Simulation summary

[DFT-r2SCAN] In₃AlPSb₃ (space group R3m, rhombohedral), on the lattice of Ga3AlPSb3: average DOS within approximately ±0.2 eV of the Fermi level = 0.021 states/eV per atom
[rev-vdW-DF2] TiPd₂Cu (space group I4/mmm, tetragonal): formation enthalpy = -0.53 eV per atom
[PET-OMat-S (machine-learned potential)] Ca₂PdPt (space group Fm3̄m, cubic): formation enthalpy = -0.77 eV per atom
[PET-MAD-S 1.6 (machine-learned potential)] Cd2ZnSe2Te (space group P3m1) (remark: without LO-TO splitting): highest-frequency Γ mode without LO–TO splitting = 214 cm^-1
[TPSS] PbCd₂SeS₂ (space group Cm, monoclinic): electron effective mass = 0.52 m_0
[DFT-HSE06] Ti₆BP₂ (space group P6̄2m, hexagonal): average DOS within approximately ±0.2 eV of the Fermi level = 0.251 states/eV per atom, GH = 127.9 GPa, E_Hill = 310.2 GPa, elastic constant C11 = 364.7 GPa, elastic constant C12 = 100.5 GPa, elastic constant C13 = 105.0 GPa
[PET-MAD-S 1.6 (machine-learned potential)] In₄Ga₂P₃Sb₃ (space group Pmm2, orthorhombic): cell volume per atom = 28.0 Å3/atom
[DFT-PBEsol] MnCoNiSn (space group F4̄3m, cubic), on the lattice of MnCoNiAl (remark: without LO-TO splitting): highest-frequency Γ mode without LO–TO splitting = 298 cm^-1
[PET-MAD-S 1.6 (machine-learned potential)] Pb₂Mg₂SeSTe₂ (space group Pm, monoclinic): K0 = 42 GPa
[DD-r2SCANH] K₂GeMoN₄ (space group I4̄, tetragonal): calculated Eg^dir = 4.275 eV
[DFT-r2SCAN] In₂Ga₂P₃Bi (space group Cmm2, orthorhombic): calculated bandgap = 0.00 eV
[TM] MnIrTe (space group F-43m): average DOS within approximately ±0.2 eV of the Fermi level = 0.426 states/eV per atom, Fermi velocity averaged over the Fermi surface = 4.869 10⁵ m/s, electron spin polarization in an energy window around EF = 96.72 %, largest local magnetic moment (spin contribution) = 3.731 μB
[MS-B86bl] Ti₂WPt (space group Fm3̄m, cubic): calculated bandgap = 0.00 eV
[DFT-r2SCAN] CaNbSbO₆ (space group Cm, monoclinic): total (electronic + ionic) dielectric constant = 12.6
[DFT (LDA)] damiaoite (PtIn₂), +2.4% biaxial strain in the (111) plane, other dimensions held: average DOS within approximately ±0.2 eV of the Fermi level = 0.388 states/eV per atom, Fermi velocity averaged over the Fermi surface = 11.10 10⁵ m/s, E_strained − E_unstrained = 18.53 meV atom⁻¹, mean in-plane stress σ∥ (positive = tensile) = 5.512 GPa
[HSE06+D3(BJ)] Sc₂GeSe₄ (space group R3̄m, rhombohedral): calculated bandgap = 0.00 eV
[TM] ZrNbRu2 (space group Fm-3m): calculated bandgap = 0.00 eV
[PET-OMat-S (machine-learned potential)] In₃AlSb₂As₂ (space group R3m, rhombohedral): frequency of the lowest Γ-point optical mode (negative values denote imaginary frequencies) = 28.14 cm^-1
[DFT-HSE06] TiW₂Ga (space group P4/mmm, tetragonal): calculated bandgap = 0.00 eV
[DFT-r2SCAN] Hf₃ZrO₈ (space group P1, triclinic) (remark: doubtful): orientationally averaged effective hole mass (harmonic average) = 2.697 m_0
[MACE-MPA-0 (machine-learned potential)] Li₂MgCdSb₂ (space group P4̄m2, tetragonal): formation enthalpy = -0.45 eV per atom
[revTPSS] Cs₃RbBr₄ (space group Cmmm, orthorhombic), +2% uniaxial strain along [001]: calculated Eg^dir = 4.753 eV
[DFT-PBEsol] Cd2Si2AsSb3 (space group C2): cell volume per atom = 28.1 Å3/atom
[r2SCAN+D3(BJ)-ATM] scheelite-type zirconium germanate: mean electronic dielectric constant ε∞ = 4.530, directionally averaged long-wavelength refractive index = 2.128, refractive index difference ne − no = -0.058